LDA run on cubic RuSi (F-43m, No. 216) finished: relative energy E_rel vs. the CsCl-type polymorph = 1084 meV per atom
RPA@r2SCAN run on orthorhombic NbMo (Cmmm, No. 65) finished: relative energy E_rel vs. the CsCl-type polymorph = 43.04 meV per atom
SCAN+rVV10 run on rock-salt CsBr (Fm-3m) finished: relative energy E_rel vs. the CsCl-type polymorph = 34.84 meV per atom
MS-B86bl run on naquite (FeSi) finished: relative energy E_rel vs. the CsCl-type polymorph = 13.37 meV per atom